With PBE0-D3(BJ)/SMD//B3LYP-D4 with no outer waters, we obtain for the aqueous conversion of [Zn(C3H3O4)(H2O)5]⁺ (octahedral, singlet, ligand bound by 1 carboxyl O, protonated at carboxyl O) to [Zn(C3H3O4)(H2O)4]⁺ (trigonal bipyramidal, singlet, ligand bound by 1 carboxyl O, protonated at carboxyl O) (balanced by liquid water; ligand, in any protonation state: malonate) (remark: not checked against measurements) a Gibbs energy change under standard-state conditions at 25 °C of 3.5 kJ/mol.
With r2SCAN-D4/SMD//B3LYP-D4 with no outer waters, we obtain for the aqueous conversion of [VO(O2)(H2O)4]⁺ (distorted pentagonal bipyramidal, singlet, ligand bound by 2 O) to [VO(O2)(H2O)3]⁺ (pentagonal pyramidal, singlet, ligand bound by 2 O) (balanced by liquid water; ligand, in any protonation state: peroxide) (remark: not checked against measurements) a Gibbs energy change under standard-state conditions at 25 °C of 19.7 kJ/mol.
With r2SCAN-D4/SMD//B3LYP-D4 with no outer waters, we obtain for the aqueous conversion of [Zn(CHO2)(H2O)5]⁺ (octahedral, singlet, ligand bound by 1 carboxyl O) to [Zn(CHO2)(H2O)4]⁺ (octahedral, singlet, ligand bound by 2 carboxyl O) (balanced by liquid water; ligand, in any protonation state: formate) (remark: not checked against measurements) a Gibbs energy change under standard-state conditions at 25 °C of 7.0 kJ/mol.
With ωB97M-V/SMD//B3LYP-D4 with no outer waters, we obtain for the aqueous conversion of [Sn(C6H5N3)(H2O)3]²⁺ (distorted seesaw, singlet, ligand bound by 1 ring N, protonated at ring N) to [Sn(C6H5N3)(H2O)4]²⁺ (square pyramidal, singlet, ligand bound by 1 ring N, protonated at ring N) (balanced by liquid water; ligand, in any protonation state: benzotriazole) (remark: not checked against measurements) a Gibbs energy change under standard-state conditions at 25 °C of 13.4 kJ/mol.
With PBE0-D3(BJ)/SMD//B3LYP-D4 with no outer waters, we obtain for the aqueous conversion of [Ag(C2H7NO)(H2O)]⁺ (distorted T-shaped, singlet, ligand bound by 1 alcohol OH and 1 amine N, protonated at coordinated alcohol O) to [Ag(C2H7NO)(H2O)]⁺ (linear, singlet, ligand bound by 1 amine N, protonated at alcohol O) (ligand, in any protonation state: ethanolamine) (remark: not checked against measurements) a Gibbs energy change under standard-state conditions at 25 °C of 0.8 kJ/mol.
With ωB97M-V/SMD//B3LYP-D4 with 12 explicit outer waters and a learned potential's vibrations, we obtain for the aqueous conversion of [Ce(C2H5O7P2)(OH)(H2O)4]⁻ (capped trigonal prismatic, doublet, ligand bound by 2 phosphoryl O, protonated at alcohol O and phosphoryl O) to [Ce(C2H5O7P2)(OH)(H2O)3]⁻ (octahedral, doublet, ligand bound by 2 phosphoryl O, protonated at alcohol O and phosphoryl O) (balanced by liquid water; ligand, in any protonation state: 1-hydroxyethane-1,1-diphosphonate) (remark: not checked against measurements; unsure by about 10 kJ/mol) a Gibbs energy change under standard-state conditions at 25 °C of 27.0 kJ/mol.
Calculations on the aqueous conversion of [Ni(C2H8N2)(OH)(H2O)3]⁺ (octahedral, triplet, ligand bound by 2 amine N) to [Ni(C2H8N2)(OH)(H2O)2]⁺ (square pyramidal, triplet, ligand bound by 2 amine N) (balanced by liquid water; ligand, in any protonation state: ethylenediamine) with PBE0-D3(BJ)/SMD//B3LYP-D4 with no outer waters (remark: not checked against measurements) yield a Gibbs energy change under standard-state conditions at 25 °C of 2.5 kJ/mol.
Calculations on the aqueous conversion of [Ca(C6H4O2)(H2O)6] (capped octahedral, singlet, ligand bound by 1 phenolic O) to [Ca(C6H4O2)(H2O)7] (square antiprismatic, singlet, ligand bound by 1 phenolic O) (balanced by liquid water; ligand, in any protonation state: catecholate) with LC-ωPBE-D3(BJ)/SMD//B3LYP-D4 with no outer waters (remark: not checked against measurements) yield a Gibbs energy change under standard-state conditions at 25 °C of 8.9 kJ/mol.
Calculations on the aqueous conversion of [TiF2(OH)3(H2O)]⁻ (distorted octahedral, singlet) to [TiF2(OH)3]⁻ (trigonal bipyramidal, singlet) (balanced by liquid water) with PBE0-D3(BJ)/SMD//B3LYP-D4 with no outer waters (remark: not checked against measurements) yield a Gibbs energy change under standard-state conditions at 25 °C of -19.3 kJ/mol.
With LC-ωPBE-D3(BJ)/SMD//B3LYP-D4 with no outer waters, we obtain for the aqueous conversion of [Hf(C2H3O2)2(OH)2(H2O)2] (pentagonal bipyramidal, singlet, ligand bound by 3 carboxyl O) to [Hf(C2H3O2)2(OH)2(H2O)] (pentagonal bipyramidal, singlet, ligand bound by 4 carboxyl O) (balanced by liquid water; ligand, in any protonation state: acetate) (remark: not checked against measurements) a Gibbs energy change under standard-state conditions at 25 °C of 1.7 kJ/mol.
Calculations on the aqueous conversion of [Si(C2HO4)(OH)3(H2O)] (trigonal bipyramidal, singlet, ligand bound by 1 carboxyl O, protonated at carboxyl O) to [Si(C2HO4)(OH)3] (tetrahedral, singlet, ligand bound by 1 carboxyl O, protonated at carboxyl O) (balanced by liquid water; ligand, in any protonation state: oxalate) with PBE0-D3(BJ)/SMD//B3LYP-D4 with no outer waters (remark: not checked against measurements) yield a Gibbs energy change under standard-state conditions at 25 °C of -21.3 kJ/mol.
With ωB97M-V/SMD//B3LYP-D4 with no outer waters, we obtain for the aqueous conversion of [Sb(OH)2(H2O)2]⁺ (seesaw, singlet) to [Sb(OH)2(H2O)]⁺ (trigonal pyramidal, singlet) (balanced by liquid water) (remark: not checked against measurements) a Gibbs energy change under standard-state conditions at 25 °C of 11.9 kJ/mol.
Calculations on the aqueous conversion of [In(HS)(H2O)5]²⁺ (distorted octahedral, singlet) to [In(HS)(H2O)6]²⁺ (pentagonal bipyramidal, singlet) (balanced by liquid water; ligand, in any protonation state: sulfide) with ωB97M-V/SMD//B3LYP-D4 with no outer waters (remark: not checked against measurements) yield a Gibbs energy change under standard-state conditions at 25 °C of 16.3 kJ/mol.
With PBE0-D3(BJ)/SMD//B3LYP-D4 with no outer waters, we obtain for the aqueous conversion of [CoCl(OH)(H2O)3] (trigonal bipyramidal, quartet) to [CoCl(OH)(H2O)4] (octahedral, quartet) (balanced by liquid water) (remark: not checked against measurements) a Gibbs energy change under standard-state conditions at 25 °C of 11.5 kJ/mol.
With r2SCAN-D4/SMD//B3LYP-D4 with no outer waters, we obtain for the aqueous conversion of [Cu(CH4N2S)(H2O)3]⁺ (distorted tetrahedral, singlet, ligand bound by 1 S) to [Cu(CH4N2S)(H2O)]⁺ (linear, singlet, ligand bound by 1 S) (balanced by liquid water; ligand, in any protonation state: thiourea) (remark: not checked against measurements) a Gibbs energy change under standard-state conditions at 25 °C of 1.6 kJ/mol.
Calculations on the aqueous conversion of [Cu(C6H4N3)(H2O)] (linear, singlet, ligand bound by 1 ring N) to [Cu(C6H5N3)(OH)] (linear, singlet, ligand bound by 1 ring N, protonated at ring N) (balanced by liquid water; ligand, in any protonation state: benzotriazole) with PBE0-D3(BJ)/SMD//B3LYP-D4 with no outer waters (remark: not checked against measurements) yield a Gibbs energy change under standard-state conditions at 25 °C of 9.2 kJ/mol.
Calculations on the aqueous conversion of [Fe(OH)3(H2O)]⁻ (distorted tetrahedral, quintet) to [Fe(OH)3]⁻ (trigonal planar, quintet) (balanced by liquid water) with PBE0-D3(BJ)/SMD//B3LYP-D4 with no outer waters (remark: not checked against measurements) yield a Gibbs energy change under standard-state conditions at 25 °C of -21.4 kJ/mol.
Calculations on the aqueous conversion of [WO2F(OH)2(H2O)]⁻ (distorted octahedral, singlet) to [WO2F(OH)2]⁻ (square pyramidal, singlet) (balanced by liquid water) with r2SCAN-D4/SMD//B3LYP-D4 with no outer waters (remark: not checked against measurements) yield a Gibbs energy change under standard-state conditions at 25 °C of -2.9 kJ/mol.
Calculations on the conversion of singlet distorted octahedral [MoO2F(OH)(H2O)2] to singlet trigonal bipyramidal [MoO2F(OH)(H2O)] in aqueous solution (balanced by liquid water) with LC-ωPBE-D3(BJ)/SMD//B3LYP-D4 with no outer waters (remark: not checked against measurements) yield a Gibbs energy change under standard-state conditions at 25 °C of 5.1 kJ/mol.
With PBE0-D3(BJ)/SMD//B3LYP-D4 with no outer waters, we obtain for the aqueous conversion of [Mn(C6H4N3)(H2O)5]⁺ (octahedral, sextet, ligand bound by 1 ring N) to [Mn(C6H4N3)(H2O)4]⁺ (trigonal bipyramidal, sextet, ligand bound by 1 ring N) (balanced by liquid water; ligand, in any protonation state: benzotriazole) (remark: not checked against measurements; a structure keeps a stray imaginary mode) a Gibbs energy change under standard-state conditions at 25 °C of 9.2 kJ/mol.
With r2SCAN-D4/SMD//B3LYP-D4 with no outer waters, we obtain for the aqueous conversion of [Ga(NH3)5(H2O)]³⁺ (octahedral, singlet) to [Ga(NH3)5]³⁺ (trigonal bipyramidal, singlet) (balanced by liquid water) (remark: not checked against measurements) a Gibbs energy change under standard-state conditions at 25 °C of 18.7 kJ/mol.
With LC-ωPBE-D3(BJ)/SMD//B3LYP-D4 with no outer waters, we obtain for the aqueous conversion of [FeF3(H2O)2]⁻ (trigonal bipyramidal, quintet) to [FeF3(H2O)]⁻ (tetrahedral, quintet) (balanced by liquid water) (remark: not checked against measurements) a Gibbs energy change under standard-state conditions at 25 °C of -9.5 kJ/mol.
Calculations on the aqueous conversion of [BiCl(H2O)7]²⁺ (dodecahedral, singlet) to [BiCl(H2O)6]²⁺ (pentagonal bipyramidal, singlet) (balanced by liquid water) with PBE0-D3(BJ)/SMD//B3LYP-D4 with no outer waters (remark: not checked against measurements) yield a Gibbs energy change under standard-state conditions at 25 °C of 9.2 kJ/mol.
With PBE0-D3(BJ)/SMD//B3LYP-D4 with no outer waters, we obtain for the aqueous conversion of [NbO(H3SiO4)(OH)3(H2O)]⁻ (distorted octahedral, singlet, ligand bound by 1 O, protonated at O ×3) to [NbO(H3SiO4)(OH)3]⁻ (trigonal bipyramidal, singlet, ligand bound by 1 O, protonated at O ×3) (balanced by liquid water; ligand, in any protonation state: silicate) (remark: not checked against measurements) a Gibbs energy change under standard-state conditions at 25 °C of -12.1 kJ/mol.